Crystal & Space group & Case & Method & Result \\
\hline
KIF4 & Fmmm & Se substituting for I, 1 in 4 & r2SCAN & ΔE$_{sub}$ 0.25 eV \\
(11$\bar{2}$0) Y$_{2}$ScInN$_{4}$ surface & No. 166 & 6.8 Å film & PBE & ionization energy 3.59 eV \\